{"compound": "the reaction H2O* → OH* + H* on Rh(100)", "method": "harmonic transition-state theory on optB88-vdW//rev-vdW-DF2", "remark": "the same calculation in rev-vdW-DF2 missed its lab check on barriers", "log10 of the forward rate constant in s⁻¹ (200 °C)": 6.7, "log10 of the forward rate constant in s⁻¹ (300 °C)": 7.6, "log10 of the forward rate constant in s⁻¹ (400 °C)": 8.2, "log10 of the backward rate constant in s⁻¹ (300 °C, per site at unit coverages)": 5.2, "log10 of the reaction probability per collision from the gas (300 °C)": -2.8}
{"compound": "reaction Ir(CH2CHCHCH2)(Cp)* → Ir(cyclo[CCHCHCHCH])(CH2CHCHCH2)* + H* on Ir(211) precovered with 1.6 (Cp) per nm²", "system": "A = 1.82 nm²", "method": "harmonic transition-state theory on RPBE//rev-vdW-DF2", "remark": "the barrier may be too high, as the path starts above the reactants' lowest state; may be too fast, as any rise to the separated fragments isn't counted", "log10 of the forward rate constant in s⁻¹ (200 °C)": -7.1, "log10 of the forward rate constant in s⁻¹ (300 °C)": -3.8, "log10 of the forward rate constant in s⁻¹ (400 °C)": -1.5, "log10 of the reaction probability per collision from the gas (300 °C, if the layer doesn't block it)": -9.4}